Simulation summary

Ni<sub>5</sub>Ir (space group C2/m) by r²SCAN -> bulk modulus K 236 GPa